Simulation summary

- Ba2Cs2S6U [C2/m]: r2SCAN+rVV10 U 5f-band center vs. VBM (occupied states) -0.92 eV, number of electrons in occupied 3p states per S atom 4.9, S 3p-band center vs. VBM (occupied states) -1.26 eV
- GaMo3S6 [Imm2]: r2SCAN S 3p-band center vs. VBM (occupied states) -3.92 eV
- CsHfNiS3 [P-1]: r2SCAN S 3p-band center vs. VBM (occupied states) -3.58 eV
- CmBr2Cl [Pm]: r2SCAN+rVV10 Cl 3p-band center vs. VBM (occupied states) -2.24 eV
- Ca3S4Sb2Te2 [R-3m]: r2SCAN+rVV10 Te 5p-band center vs. VBM (occupied states) -2.59 eV, number of electrons in occupied 3p states per S atom 5.2, S 3p-band center vs. VBM (occupied states) -2.71 eV
- AgCaSSe2Y [Cmcm]: r2SCAN S 3p-band center vs. VBM (occupied states) -2.95 eV
- InTiSnCl6 [C2]: r2SCAN+U+rVV10 Sn 5s-band center vs. VBM (occupied states) -5.24 eV, number of electrons in occupied 5p states per Sn atom 1.4, number of electrons in occupied 3p states per Cl atom 5.4, Cl 3p-band center vs. VBM (occupied states) -3.37 eV
- β-cadmium indium selenide [I-4]: r2SCAN+rVV10 Se 4p-band center vs. VBM (occupied states) -1.99 eV